MgAu2Al (space group Fm-3m) / HSE06 / density of states within about 0.2 eV of the Fermi energy 0.211 states/eV per atom / mean Fermi speed 16.13 10⁵ m/s
monoclinic FeV<sub>2</sub>S<sub>6</sub> (space group C2/m, monoclinic), uniaxial strain ε = +2% along [010] / r2SCAN+D3(BJ) / density of states within about 0.2 eV of the Fermi energy 0.315 states/eV per atom / strain energy per atom 1.694 meV/atom / tension-positive uniaxial stress 1.998 GPa
monoclinic Cr<sub>2</sub>Rh<sub>2</sub>CoNi (space group Pm, monoclinic) / WC / density of states within about 0.2 eV of the Fermi energy 1.140 states/eV per atom
TiAl7 (space group Fm-3m), +2% biaxial strain in the (001) plane / WC / density of states within about 0.2 eV of the Fermi energy 0.651 states/eV per atom / strain energy per atom 5.601 meV/atom / mean in-plane normal stress in the tension-positive convention 2.600 GPa
tetragonal Sr<sub>2</sub>Rh<sub>4</sub>NiSn<sub>3</sub> (space group P-4m2, tetragonal) / r2SCAN / density of states within about 0.2 eV of the Fermi energy 0.577 states/eV per atom
CrMoN2 (space group P-3m1) / LAK / density of states within about 0.2 eV of the Fermi energy 0.639 states/eV per atom / mean Fermi speed 4.482 10⁵ m/s
tetragonal MgPt<sub>4</sub>Zn<sub>3</sub> (space group I4/mmm, tetragonal), (100) biaxial strain, ε = +2.4% / revTPSS / density of states within about 0.2 eV of the Fermi energy 0.239 states/eV per atom
tetragonal FeI<sub>4</sub> (space group I-42m, tetragonal) / rVV10 / density of states within about 0.2 eV of the Fermi energy 0.732 states/eV per atom / spin polarisation of the electronic states near the Fermi level 93.10 % / polycrystalline shear modulus in the Voigt-Reuss-Hill approximation 4.36 GPa / Young's modulus E in the Hill approximation 12.00 GPa / C<sub>11</sub> 19.94 GPa / C<sub>12</sub> 13.16 GPa
FeS (space group P63/mmc) / WC / density of states within about 0.2 eV of the Fermi energy 1.042 states/eV per atom / mean Fermi speed 2.559 10⁵ m/s
rhombohedral Y<sub>2</sub>Ru<sub>3</sub>Cu (space group R-3m, rhombohedral) / revTPSS / density of states within about 0.2 eV of the Fermi energy 1.049 states/eV per atom
trigonal Nb<sub>2</sub>Co (space group P-3m1, trigonal), at the lattice parameters of Nb<sub>2</sub>Ru / LDA (VWN) / density of states within about 0.2 eV of the Fermi energy 1.027 states/eV per atom / spin polarisation of the electronic states near the Fermi level 26.39 % / largest local magnetic moment (spin contribution) 1.026 μ_B
trigonal Nb<sub>2</sub>GeSTe (space group P3m1, trigonal) / r2SCAN+D3(BJ) / density of states within about 0.2 eV of the Fermi energy 0.436 states/eV per atom
monoclinic La<sub>3</sub>Ru<sub>2</sub>Sn<sub>3</sub> (space group C2/m, monoclinic) / WC / density of states within about 0.2 eV of the Fermi energy 0.599 states/eV per atom
orthorhombic ScPt<sub>2</sub>Ga (space group Cmcm, orthorhombic) / LDA / density of states within about 0.2 eV of the Fermi energy 0.452 states/eV per atom
tetragonal TaSbRh<sub>6</sub> (space group P4/mmm, tetragonal), uniaxial strain ε = -3.6% along [110] / rMS-RPBEl / density of states within about 0.2 eV of the Fermi energy 0.556 states/eV per atom
cubic SrTaO<sub>3</sub> / LDA / density of states within about 0.2 eV of the Fermi energy 0.228 states/eV per atom